According to rev-vdW-DF2, the TS for inward diffusion of H at Pd(111) (end states: most stable surface site and most stable subsurface site down to 2.15 Å, moving atom: the most weakly adsorbed of 9 H per cell (15.1 nm⁻²), others remain adsorbed) has a H z-coordinate relative to the top atoms of the clean slab (positive towards vacuum) of -0.15 angstrom, a nearest-neighbor H–Pd distance of 1.69 angstrom, a distance between H and its nearest H neighbour in the adsorbed layer of 2.99 angstrom and a q_Bader(H) of -0.04 e. At the rev-vdW-DF2 level, substitutional H on one Sc site 2.6 Å below the Sc-terminated ScSi(010) surface (axes c < a < b, H sits at the side of the vacancy, whose formation is included) (remark: run without spin, though it may be magnetic) shows a H z-coordinate relative to the top atoms of the clean slab (positive towards vacuum) of -3.58 angstrom, an off-center displacement of H of 2.30 angstrom, a nearest-neighbor H–Sc distance of 2.04 angstrom, a nearest-neighbor H–Si distance of 2.44 angstrom, a q_Bader(H) of -0.55 e and a maximum host-atom displacement Δr_max of 0.10 angstrom.